First-principles data

tetragonal Ti2Ag3 in I4/mmm | revTPSS | magnetic moment: 0.38 μB/atom
SrTeSe2 in P4mm | HSEsol | volume: 28.3 Å³/atom
orthorhombic ordered GaAs0.5Sb0.5 in Amm2 | SevenNet-0 (machine-learned potential) | volume: 26.7 Å³/atom
monoclinic Sr2TiIrO6 in C2/m, on the lattice of Sr2HfIrO6 | r²SCAN | elastic Debye temperature: 477.2 K